According to GAM, trigonal ordered In₀.₅Al₀.₅Sb₀.₂₅As₀.₇₅ (space group P3m1) has a formation enthalpy of 0.11 eV atom⁻¹.